r²SCAN+U+V gives MoCl2 in C2/m (element: Mo) a mean U_LR (r2SCAN) of 3.20 eV and a mean linear-response V (metal–ligand, r2SCAN) of 0.12 eV.
r2SCAN meta-GGA gives ScYGe in P4/nmm, no. 129 a volume per atom of 23.2 A^3/atom.
r²SCAN+rVV10 gives HgKCl3 in Pnma, no. 62 a mass per unit volume of 4.42 g/cc, an energy above the lowest-energy combination of other phases of -18 meV/atom and a cohesive energy of 2.58 eV per atom.
r2SCAN meta-GGA gives OsV2C in P63/mmc, no. 194 a net spin moment of 0.00 μB/atom.
r2SCAN meta-GGA gives Ag3F2 in C2/m, no. 12 a calculated band gap of 1.74 eV.
DD-r²SCANH with spin-orbit coupling gives LaRbS2 in R-3m, no. 166 a DD-r²SCANH direct–fundamental gap difference Eg,dir − Eg of 0.25 eV.
r2SCAN meta-GGA predicts that Hg4CdS5 in C2 has a volume per atom of 26.5 A^3/atom.
r²SCAN+rVV10 gives ZrSc2S4 in Cmmm, no. 65 an E_form of -2.10 eV per atom.
HSE06 hybrid DFT gives ZnLi2B2O5 in P1, no. 1 a calculated band gap of 6.04 eV.
r2SCAN meta-GGA predicts that MoPdCsF6 in Imma, no. 74 has a mass per unit volume of 4.64 g/cc, an energy above the lowest-energy combination of other phases of 242 meV/atom and a cohesive energy of 4.09 eV per atom.
r2SCAN meta-GGA gives PtEuSb in Pnma, no. 62 a net spin moment of 0.00 μB/atom.
HSE06 hybrid DFT predicts that B4CO4 in Cmc21 has a calculated Eg (direct) of 7.84 eV.
r²SCAN+rVV10 gives WO2Cl2 in Cc, no. 9 a mass per unit volume of 4.62 g/cc and a cohesive energy of 5.16 eV per atom. Experimentally, WO2Cl2 (phase not stated) has a density of 4.67 g/cm³.
r2SCAN meta-GGA predicts that Ta5SnSi2 in Fmmm has a mass per unit volume of 13.34 g/cc, an energy above the lowest-energy combination of other phases of 50 meV/atom, a cohesive energy of 6.97 eV per atom and a total density of states (TDOS) at EF of 0.46 per eV per atom.
r2SCAN meta-GGA gives OsCd2Na3O6 in C2/m, no. 12 an E_form of -1.49 eV per atom.
r²SCAN+rVV10 predicts that Ca3As2 in R-3c, no. 167 has an E_form of -1.32 eV per atom.
HSEsol predicts that AgYBaSe3 in Cmcm, no. 63 has a calculated Eg (direct) of 2.28 eV, a mass per unit volume of 6.05 g/cc and an energy above the lowest-energy combination of other phases of -29 meV/atom.
r2SCAN meta-GGA gives PdF2 in I41/amd, no. 141 a net spin moment of 0.00 μB/atom.
a fit to the RPA's screening (on r²SCAN's bands) gives BiSiS3 in P21/c, no. 14 a screening wavenumber of 1.24 Å⁻¹.
r²SCANh gives Ba2(SO3)(SO4) in P21/m a net spin moment of 0.00 μB/atom.
r2SCAN meta-GGA gives CdNiC4N4 in I4/mmm, no. 139 a mass per unit volume of 2.39 g/cc, an energy above the lowest-energy combination of other phases of 332 meV/atom and a cohesive energy of 5.23 eV per atom.
r2SCAN meta-GGA predicts that VCo2Ge in Fm-3m, no. 225 has a net spin moment of 0.75 μB/atom.
DFT (PBEsol) predicts that CoSrSi2O6 in C2/c, no. 15 has an E_form of -2.49 eV per atom.
rev-vdW-DF2 predicts that PtSe2Br6 in P-1, no. 2 has a net spin moment of 0.00 μB/atom.